Relaxed structures from a DFT study of Ni on Si's site at the Si core of the Frank partial of vacancy type in SiC (P63mc)

They can include metastable forms and reference structures, such as a clean host or a free molecule. Learned potentials proposed many of the starting structures, and made any amorphous part.

The defect in the dipole's cell (C360NiSi359, charge +2), relaxed in r2SCAN:
720
Lattice="15.9459 -19.0004 0.0069 16.0182 19.0004 0.1043 0 0 12.3107" pbc="T T T"
Si 17.69 -13.539 0.028
C 17.71 -11.628 0.04
Si 15.935 -10.963 0.027
C 15.938 -9.072 0.035
C 14.208 -6.494 0.033
Si 5.338 2.977 0.033
C 5.357 4.903 0.045
Si 21.26 -10.873 0.06
C 21.254 -8.991 0.058
Si 19.473 -8.433 0.053
Si 24.801 -8.036 0.065
C 19.483 -6.55 0.063
Si 15.992 -5.934 0.053
Si 21.237 -5.873 0.07
C 16.045 -4.065 0.077
C 21.248 -4.015 0.083
Si 12.581 -3.357 0.061
Si 17.806 -3.442 0.087
Si 22.984 -3.349 0.074
C 17.884 -1.569 0.117
C 12.733 -1.53 0.129
C 23.096 -1.493 0.08
Si 16.151 -0.941 0.12
Si 21.348 -0.935 0.134
C 16.135 0.925 0.145
Si 14.401 1.545 0.149
C 8.962 2.836 0.111
C 14.291 3.403 0.126
C 19.506 3.416 0.121
Si 10.732 3.739 0.123
Si 21.267 3.969 0.114
Si 16.034 4.055 0.121
C 26.595 5.321 0.108
C 10.678 5.593 0.102
Si 7.106 5.755 0.078
C 21.279 5.837 0.091
C 16.007 5.928 0.105
Si 12.456 6.372 0.103
Si 17.769 6.571 0.101
C 7.123 7.653 0.071
C 12.465 8.248 0.09
C 17.768 8.465 0.086
Si 10.659 8.682 0.084
Si 15.991 9.078 0.087
C 10.663 10.562 0.069
Si 11.039 -0.9 0.159
C 11.053 0.894 0.194
C 21.386 0.909 0.21
Si 19.595 1.548 0.161
Si 9.252 1.001 0.269
C 8.038 -3.355 1.341
Si 7.994 -5.253 1.435
C 25.356 0.418 1.368
C 16.759 -16.743 1.537
C 13.228 -14.027 1.535
C 9.723 -11.082 1.533
C 7.946 -8.387 1.497
Si 11.522 -8.156 1.535
C 11.537 -6.277 1.536
C 6.179 -5.667 1.486
C 2.637 -2.888 1.488
Si 4.462 -2.294 1.471
Si 24.233 -1.113 1.522
C 4.412 -0.327 1.526
Si 0.761 0.333 1.516
Si 27.251 0.522 1.516
Si 2.62 2.906 1.548
C 18.598 -14.182 1.569
Si 15.02 -13.478 1.551
Si 20.379 -13.485 1.588
C 15.039 -11.564 1.563
C 20.393 -11.572 1.595
Si 18.598 -10.983 1.583
Si 13.285 -10.817 1.551
C 18.598 -9.092 1.588
C 13.271 -8.929 1.556
C 23.927 -8.749 1.606
Si 16.831 -8.455 1.579
Si 22.121 -8.304 1.602
C 16.851 -6.569 1.591
C 22.122 -6.441 1.607
Si 18.616 -5.939 1.603
Si 13.356 -5.844 1.571
Si 23.873 -5.721 1.606
C 18.653 -4.067 1.622
C 13.421 -3.995 1.6
C 23.855 -3.909 1.604
Si 15.203 -3.426 1.618
Si 20.401 -3.409 1.627
Si 9.858 -3.054 1.553
Si 25.499 -2.978 1.596
C 29.123 -2.949 1.602
C 30.903 -0.306 1.614
Si 6.138 0.414 1.588
C 6.289 2.356 1.571
C 27.371 2.543 1.604
Si 29.184 3.036 1.624
Si 8.025 3.311 1.639
Si 23.886 3.796 1.588
C 8.016 5.208 1.624
C 23.931 5.646 1.599
C 13.365 5.834 1.643
C 18.64 5.929 1.639
Si 25.744 6.031 1.636
Si 9.773 6.095 1.637
Si 15.123 6.535 1.641
Si 20.416 6.502 1.629
C 9.795 7.974 1.624
Si 7.982 8.377 1.61
C 15.12 8.421 1.628
C 20.418 8.389 1.617
Si 23.989 8.725 1.613
Si 13.328 8.941 1.626
Si 18.657 9.078 1.622
C 13.319 10.84 1.613
C 18.647 10.982 1.612
Si 11.51 11.303 1.604
Si 22.206 11.416 1.606
Si 16.862 11.633 1.612
C 11.496 13.223 1.592
C 16.85 13.558 1.604
Si 13.224 14.082 1.6
Si 18.646 14.179 1.6
Si 14.975 16.751 1.599
C 15.3 -1.561 1.655
C 20.485 -1.546 1.663
C 10.017 -1.219 1.715
Si 13.583 -0.928 1.667
Si 18.738 -0.94 1.66
C 13.575 0.916 1.69
C 18.731 0.926 1.689
Si 11.841 1.493 1.72
Si 16.982 1.561 1.675
C 11.67 3.305 1.667
C 16.9 3.436 1.659
C 22.102 3.352 1.668
Si 13.409 3.985 1.661
Si 18.648 4.052 1.657
C 8.821 -0.168 1.849
Si 22.214 1.507 1.836
C 7.456 -0.676 2.165
Si 7.221 -2.539 2.825
Si 24.5 1.272 2.825
Si 8.856 -7.863 3.033
C 8.853 -5.968 2.996
Si 5.328 -4.941 3.023
C 5.372 -2.966 2.996
C 14.03 -16.688 3.061
Si 15.849 -16.087 3.076
C 15.9 -14.165 3.09
Si 17.691 -13.538 3.107
Si 12.374 -13.292 3.075
C 17.711 -11.627 3.118
C 12.38 -11.381 3.084
Si 15.936 -10.963 3.106
Si 21.26 -10.875 3.139
Si 10.635 -10.567 3.072
C 15.938 -9.072 3.113
C 21.254 -8.994 3.137
C 10.607 -8.68 3.07
Si 14.183 -8.369 3.101
Si 19.474 -8.431 3.131
Si 24.802 -8.044 3.147
C 14.208 -6.494 3.111
C 19.487 -6.546 3.141
C 24.806 -6.178 3.144
Si 15.993 -5.934 3.131
Si 21.242 -5.866 3.146
Si 10.683 -5.596 3.07
Si 26.524 -5.266 3.142
C 10.742 -3.732 3.096
Si 12.58 -3.357 3.139
Si 23.001 -3.32 3.132
C 26.497 -3.335 3.138
Si 28.167 -2.342 3.131
C 23.168 -1.418 3.104
C 1.684 -0.314 3.057
C 28.087 -0.273 3.105
Si 3.484 0.337 3.071
Si 29.96 0.357 3.141
C 3.547 2.264 3.089
Si 5.338 2.978 3.112
C 24.705 3.089 3.105
C 5.357 4.904 3.124
Si 23.069 6.328 3.143
C 7.123 7.652 3.149
C 23.073 8.203 3.148
C 10.666 10.559 3.146
C 21.307 10.851 3.146
Si 19.544 11.591 3.148
C 14.152 13.489 3.142
C 19.542 13.521 3.139
Si 15.932 14.186 3.142
C 15.907 16.117 3.139
Si 17.722 16.754 3.137
C 16.045 -4.064 3.154
C 21.261 -4 3.158
Si 17.806 -3.44 3.163
C 17.882 -1.567 3.192
C 12.732 -1.529 3.206
Si 11.038 -0.9 3.236
Si 16.15 -0.939 3.194
Si 21.367 -0.916 3.199
C 16.138 0.927 3.211
Si 14.402 1.545 3.221
C 8.961 2.835 3.189
Si 26.545 3.331 3.15
C 14.29 3.403 3.201
C 19.492 3.42 3.202
Si 10.732 3.739 3.2
Si 21.249 3.988 3.198
Si 16.033 4.055 3.195
C 26.596 5.254 3.165
C 10.679 5.592 3.18
Si 7.106 5.754 3.156
C 21.271 5.85 3.172
C 16.006 5.928 3.18
Si 12.456 6.371 3.18
Si 17.769 6.572 3.175
C 12.466 8.247 3.168
C 17.767 8.465 3.162
Si 10.661 8.68 3.161
Si 21.32 8.956 3.154
Si 15.991 9.078 3.164
C 15.977 10.981 3.153
Si 14.176 11.549 3.151
C 11.052 0.894 3.271
C 21.289 0.915 3.323
Si 9.25 1 3.346
Si 19.553 1.55 3.25
C 8.037 -3.354 4.419
Si 7.994 -5.253 4.512
Si 4.461 -2.294 4.55
C 25.257 0.459 4.453
C 16.755 -16.744 4.617
C 18.597 -14.183 4.648
C 13.222 -14.037 4.613
Si 15.016 -13.482 4.629
C 15.036 -11.568 4.64
C 9.726 -11.1 4.605
Si 13.281 -10.824 4.628
C 13.27 -8.934 4.633
C 7.947 -8.389 4.573
Si 11.522 -8.156 4.612
C 11.537 -6.277 4.614
Si 13.356 -5.844 4.649
C 6.179 -5.668 4.563
Si 9.857 -3.054 4.631
C 2.636 -2.889 4.565
Si 24.228 -1.108 4.621
C 4.41 -0.327 4.606
Si 0.747 0.333 4.594
Si 27.177 0.535 4.616
C 6.287 2.357 4.65
Si 2.618 2.905 4.627
Si 20.378 -13.486 4.667
C 20.392 -11.573 4.673
Si 18.597 -10.984 4.661
C 18.599 -9.091 4.666
C 23.926 -8.753 4.684
Si 16.831 -8.455 4.657
Si 22.121 -8.304 4.679
C 16.852 -6.569 4.669
C 22.123 -6.439 4.684
Si 18.617 -5.938 4.681
Si 23.871 -5.714 4.679
C 18.655 -4.066 4.698
C 13.42 -3.995 4.678
C 23.849 -3.894 4.674
Si 15.202 -3.425 4.694
Si 20.404 -3.407 4.701
Si 25.5 -2.977 4.679
C 29.11 -2.937 4.679
C 15.298 -1.56 4.729
C 20.495 -1.547 4.727
Si 13.581 -0.927 4.744
Si 18.738 -0.94 4.732
C 30.874 -0.305 4.691
Si 6.135 0.415 4.672
C 27.356 2.52 4.687
Si 29.173 3.028 4.704
Si 8.025 3.311 4.717
C 11.67 3.305 4.745
C 16.889 3.437 4.736
C 22.084 3.361 4.744
Si 23.872 3.795 4.657
Si 13.41 3.984 4.738
Si 18.634 4.058 4.733
C 8.016 5.208 4.702
C 23.926 5.644 4.673
C 13.366 5.833 4.721
C 18.634 5.934 4.716
Si 25.747 6.002 4.701
Si 9.774 6.095 4.715
Si 15.124 6.534 4.718
Si 20.408 6.515 4.705
C 9.796 7.974 4.702
Si 7.981 8.374 4.689
C 15.122 8.42 4.705
C 20.414 8.397 4.694
Si 23.99 8.721 4.687
Si 13.329 8.938 4.704
Si 18.654 9.081 4.699
C 13.32 10.837 4.691
C 18.645 10.983 4.689
Si 11.512 11.297 4.685
Si 22.206 11.414 4.683
Si 16.861 11.634 4.69
C 11.499 13.212 4.677
C 16.849 13.559 4.682
Si 13.22 14.084 4.678
Si 18.645 14.179 4.677
Si 14.966 16.753 4.678
C 10.017 -1.218 4.793
C 13.575 0.917 4.764
C 18.692 0.925 4.771
Si 11.84 1.493 4.796
Si 16.96 1.561 4.755
C 8.82 -0.166 4.927
Si 22.158 1.515 4.912
C 7.453 -0.675 5.246
Si 7.221 -2.539 5.903
Si 24.456 1.268 5.941
C 14.017 -16.692 6.142
Si 10.634 -10.573 6.145
C 10.606 -8.684 6.145
Si 8.855 -7.865 6.111
C 8.853 -5.969 6.074
Si 10.683 -5.596 6.148
Si 5.328 -4.942 6.101
C 5.372 -2.967 6.073
C 1.677 -0.315 6.132
Si 3.478 0.336 6.147
Si 15.84 -16.09 6.156
C 15.895 -14.168 6.169
Si 17.688 -13.54 6.185
Si 12.368 -13.301 6.153
C 17.709 -11.629 6.195
C 12.378 -11.387 6.162
Si 15.933 -10.966 6.184
Si 21.259 -10.875 6.216
C 15.937 -9.074 6.19
C 21.254 -8.995 6.215
Si 14.182 -8.371 6.177
Si 19.474 -8.432 6.209
Si 24.802 -8.045 6.223
C 14.207 -6.495 6.188
C 19.485 -6.548 6.218
C 24.805 -6.179 6.216
Si 15.991 -5.934 6.208
Si 21.24 -5.869 6.223
Si 26.522 -5.269 6.223
C 16.043 -4.065 6.23
C 21.256 -4.005 6.234
C 10.742 -3.732 6.174
Si 12.581 -3.356 6.217
Si 17.803 -3.442 6.238
Si 22.993 -3.323 6.21
C 26.491 -3.341 6.22
Si 28.153 -2.342 6.219
C 23.148 -1.422 6.183
C 28.034 -0.275 6.206
Si 29.932 0.355 6.229
C 3.544 2.263 6.167
Si 5.336 2.979 6.191
C 24.682 3.088 6.184
Si 26.527 3.318 6.231
C 5.356 4.904 6.202
C 26.589 5.243 6.242
Si 7.106 5.754 6.234
C 21.264 5.864 6.244
Si 23.063 6.337 6.215
C 7.123 7.652 6.228
C 12.467 8.246 6.245
C 23.071 8.209 6.223
C 17.768 8.466 6.241
Si 10.661 8.68 6.24
Si 21.318 8.958 6.232
Si 15.991 9.078 6.242
C 10.665 10.559 6.227
C 21.307 10.852 6.224
C 15.977 10.981 6.231
Si 14.176 11.549 6.227
Si 19.543 11.592 6.226
C 14.152 13.488 6.217
C 19.542 13.52 6.216
Si 15.931 14.186 6.219
C 15.904 16.117 6.214
Si 17.719 16.753 6.214
C 17.876 -1.569 6.262
C 12.733 -1.528 6.284
Si 11.038 -0.9 6.315
Si 16.145 -0.938 6.269
Si 21.35 -0.92 6.272
C 11.053 0.894 6.349
C 16.124 0.927 6.293
Si 14.394 1.546 6.301
Si 19.515 1.554 6.321
C 8.962 2.835 6.266
C 14.287 3.404 6.28
C 19.476 3.425 6.275
Si 10.733 3.739 6.279
Si 21.227 4.007 6.266
Si 16.029 4.056 6.275
C 10.679 5.592 6.258
C 16.006 5.929 6.26
Si 12.457 6.371 6.258
Si 17.768 6.573 6.255
C 21.24 0.912 6.386
Si 9.251 1 6.424
C 8.037 -3.353 7.497
C 6.179 -5.668 7.641
Si 7.994 -5.253 7.59
C 2.636 -2.889 7.641
Si 4.461 -2.294 7.626
C 25.215 0.449 7.6
C 16.749 -16.746 7.696
C 18.595 -14.184 7.725
C 13.215 -14.041 7.694
Si 15.011 -13.486 7.707
Si 20.377 -13.486 7.745
C 15.034 -11.57 7.718
C 9.725 -11.095 7.68
Si 18.596 -10.985 7.738
Si 13.279 -10.825 7.705
C 18.598 -9.093 7.743
C 13.269 -8.935 7.709
Si 16.83 -8.457 7.734
C 7.946 -8.39 7.651
Si 11.521 -8.158 7.688
C 16.849 -6.571 7.746
C 11.537 -6.278 7.691
Si 13.356 -5.844 7.725
C 23.846 -3.909 7.745
Si 9.857 -3.054 7.709
Si 24.194 -1.125 7.714
C 4.41 -0.328 7.679
Si 0.742 0.331 7.67
Si 6.137 0.412 7.735
C 6.288 2.356 7.726
Si 2.614 2.904 7.705
Si 23.849 3.825 7.718
C 23.918 5.663 7.744
C 20.392 -11.573 7.751
C 23.926 -8.75 7.763
Si 22.12 -8.305 7.756
C 22.12 -6.442 7.761
Si 18.613 -5.941 7.758
Si 23.87 -5.721 7.753
C 18.647 -4.07 7.774
C 13.421 -3.995 7.755
Si 15.203 -3.425 7.772
Si 20.392 -3.415 7.774
Si 25.49 -2.978 7.757
C 29.111 -2.951 7.753
C 15.301 -1.56 7.809
C 20.463 -1.557 7.788
Si 13.583 -0.927 7.823
Si 18.719 -0.939 7.803
C 30.869 -0.308 7.767
Si 27.141 0.525 7.765
C 13.576 0.917 7.847
C 18.675 0.926 7.849
Si 16.949 1.562 7.835
C 27.339 2.515 7.78
Si 29.16 3.02 7.789
Si 8.025 3.311 7.794
C 11.67 3.305 7.824
C 16.888 3.438 7.817
C 22.058 3.39 7.801
Si 13.409 3.985 7.818
Si 18.635 4.059 7.815
C 8.017 5.208 7.78
C 13.366 5.834 7.8
C 18.636 5.934 7.797
Si 25.741 6.01 7.774
Si 9.774 6.095 7.793
Si 15.124 6.535 7.797
Si 20.411 6.511 7.789
C 9.795 7.974 7.78
Si 7.982 8.376 7.767
C 15.121 8.421 7.784
C 20.416 8.395 7.776
Si 23.989 8.72 7.765
Si 13.328 8.94 7.782
Si 18.655 9.08 7.778
C 13.319 10.839 7.768
C 18.646 10.983 7.767
Si 11.51 11.301 7.766
Si 22.206 11.414 7.761
Si 16.861 11.633 7.767
C 11.494 13.22 7.761
C 16.85 13.558 7.758
Si 13.22 14.083 7.755
Si 18.645 14.178 7.754
Si 14.962 16.75 7.754
C 10.016 -1.218 7.872
Si 11.84 1.493 7.876
Si 22.091 1.544 7.931
C 8.818 -0.167 8.009
C 7.451 -0.675 8.329
Si 24.262 1.351 8.922
Si 7.22 -2.539 8.982
Si 15.834 -16.093 9.235
C 15.894 -14.169 9.246
Si 12.365 -13.296 9.231
C 12.378 -11.383 9.241
Si 10.633 -10.571 9.222
C 10.605 -8.682 9.222
Si 8.855 -7.864 9.188
C 8.853 -5.969 9.151
Si 10.683 -5.596 9.225
Si 5.328 -4.941 9.178
C 5.371 -2.967 9.15
C 23.069 -1.492 9.219
C 1.683 -0.316 9.204
Si 3.482 0.336 9.222
C 3.546 2.263 9.243
C 24.667 3.121 9.228
Si 17.687 -13.541 9.262
C 17.709 -11.629 9.272
Si 15.933 -10.966 9.26
Si 21.259 -10.873 9.295
C 15.937 -9.074 9.267
C 21.254 -8.992 9.294
Si 14.182 -8.37 9.253
Si 19.472 -8.434 9.286
Si 24.8 -8.038 9.304
C 19.482 -6.552 9.296
C 14.207 -6.494 9.265
C 24.802 -6.167 9.298
Si 15.991 -5.934 9.285
Si 21.234 -5.874 9.3
Si 26.516 -5.25 9.306
C 16.044 -4.065 9.309
C 21.241 -4.017 9.31
C 10.742 -3.732 9.252
Si 12.581 -3.357 9.294
Si 17.805 -3.442 9.318
Si 22.973 -3.349 9.272
C 26.481 -3.311 9.304
Si 28.166 -2.337 9.295
C 17.881 -1.568 9.347
Si 21.31 -0.935 9.323
C 28.074 -0.354 9.304
Si 29.926 0.338 9.322
C 30.026 2.3 9.328
C 8.963 2.836 9.344
Si 5.337 2.978 9.267
Si 26.5 3.344 9.298
C 5.356 4.903 9.279
C 26.582 5.264 9.317
C 10.679 5.592 9.336
Si 7.106 5.754 9.311
C 16.006 5.928 9.339
C 21.27 5.851 9.334
Si 23.068 6.33 9.302
Si 12.456 6.372 9.336
Si 17.769 6.572 9.335
C 7.123 7.653 9.305
C 12.465 8.248 9.323
C 23.073 8.204 9.305
C 17.768 8.465 9.32
Si 10.659 8.681 9.317
Si 21.32 8.957 9.312
Si 15.992 9.078 9.32
C 10.663 10.561 9.304
C 21.307 10.851 9.302
C 15.978 10.981 9.308
Si 14.177 11.55 9.305
Si 19.544 11.591 9.304
C 14.154 13.487 9.294
C 19.542 13.52 9.293
Si 15.932 14.184 9.295
C 15.908 16.115 9.289
Si 17.721 16.753 9.289
C 12.734 -1.529 9.362
Si 11.039 -0.9 9.393
Si 16.149 -0.939 9.352
C 11.054 0.894 9.428
C 16.131 0.927 9.381
C 21.225 0.903 9.433
Si 14.398 1.545 9.384
Si 19.512 1.55 9.394
C 14.289 3.404 9.36
C 19.485 3.422 9.358
Si 10.733 3.739 9.357
Si 21.244 3.991 9.352
Si 16.031 4.056 9.356
Si 9.252 1.001 9.503
C 8.037 -3.354 10.575
C 7.946 -8.388 10.73
C 6.179 -5.667 10.719
Si 7.994 -5.253 10.668
C 2.636 -2.889 10.719
Si 4.461 -2.294 10.703
Si 0.757 0.33 10.743
C 23.976 0.754 10.693
C 16.756 -16.746 10.77
C 18.597 -14.183 10.802
C 13.218 -14.03 10.771
Si 15.014 -13.482 10.783
Si 20.378 -13.486 10.821
C 15.037 -11.566 10.795
C 20.392 -11.573 10.828
C 9.723 -11.088 10.759
Si 18.596 -10.985 10.815
Si 13.283 -10.818 10.78
C 18.597 -9.093 10.821
C 13.271 -8.93 10.786
C 23.926 -8.749 10.84
Si 16.83 -8.456 10.811
Si 22.124 -8.297 10.834
Si 11.521 -8.157 10.766
C 16.849 -6.57 10.824
C 22.127 -6.428 10.839
C 11.537 -6.278 10.768
Si 18.614 -5.94 10.836
Si 13.356 -5.845 10.803
Si 23.879 -5.687 10.834
C 13.421 -3.995 10.833
C 23.857 -3.853 10.828
Si 9.857 -3.054 10.786
C 29.124 -2.955 10.83
Si 25.49 -2.865 10.828
Si 23.958 -1.074 10.79
C 4.413 -0.328 10.756
C 30.902 -0.313 10.839
Si 6.14 0.411 10.807
C 6.289 2.355 10.803
Si 2.618 2.904 10.78
Si 23.886 3.791 10.814
C 23.926 5.642 10.836
Si 7.981 8.377 10.844
Si 23.989 8.723 10.844
C 13.319 10.839 10.846
C 18.647 10.982 10.845
Si 11.511 11.303 10.84
Si 22.206 11.415 10.839
Si 16.862 11.633 10.845
C 11.499 13.219 10.831
C 16.85 13.558 10.836
Si 13.225 14.082 10.831
Si 18.645 14.178 10.832
Si 14.974 16.746 10.83
C 18.651 -4.069 10.854
Si 15.203 -3.426 10.851
Si 20.4 -3.414 10.858
C 15.301 -1.561 10.889
C 20.486 -1.55 10.887
C 10.016 -1.219 10.949
Si 13.584 -0.928 10.902
Si 18.735 -0.942 10.893
Ni 27.327 0.674 10.862
C 13.576 0.916 10.926
C 18.708 0.924 10.942
Si 22.175 1.458 10.932
Si 16.969 1.56 10.923
C 27.293 2.661 10.886
Si 29.154 3.02 10.868
Si 8.025 3.311 10.872
C 11.671 3.306 10.901
C 22.113 3.316 10.881
C 16.895 3.436 10.897
Si 13.41 3.985 10.896
Si 18.643 4.054 10.895
C 8.017 5.209 10.857
C 13.365 5.834 10.878
C 18.639 5.93 10.876
Si 25.742 6.021 10.857
Si 9.773 6.096 10.87
Si 15.124 6.535 10.875
Si 20.414 6.507 10.869
C 9.794 7.975 10.858
C 15.121 8.421 10.862
C 20.417 8.392 10.854
Si 13.328 8.941 10.859
Si 18.656 9.079 10.856
Si 11.841 1.493 10.954
C 8.819 -0.169 11.085
C 7.454 -0.676 11.403
Si 25.082 1.324 12.043
Si 7.221 -2.539 12.059
C 8.853 -5.968 12.229
C 5.371 -2.967 12.228
C 14.028 -16.693 12.293
Si 15.846 -16.087 12.307
C 15.899 -14.165 12.323
Si 12.381 -13.272 12.311
C 12.386 -11.367 12.318
Si 10.634 -10.568 12.303
C 10.606 -8.681 12.301
Si 14.182 -8.369 12.332
Si 8.855 -7.863 12.266
Si 10.683 -5.596 12.303
Si 5.328 -4.941 12.256
C 10.742 -3.732 12.329
C 1.688 -0.315 12.285
Si 3.486 0.337 12.3
C 3.548 2.263 12.32
C 24.804 -6.165 12.371
Si 26.52 -5.246 12.366
C 26.49 -3.302 12.357
Si 28.186 -2.337 12.363
C 28.169 -0.335 12.369
Si 29.978 0.343 12.369
C 24.72 3.1 12.354
Si 26.554 3.444 12.41
Si 23.073 6.328 12.379
C 23.074 8.204 12.382
Si 21.322 8.957 12.389
C 21.308 10.851 12.38
C 15.978 10.981 12.386
Si 14.177 11.55 12.383
Si 19.544 11.591 12.382
C 14.155 13.488 12.374
C 19.542 13.52 12.371
Si 15.934 14.184 12.375
C 15.91 16.115 12.37
Si 17.724 16.754 12.369
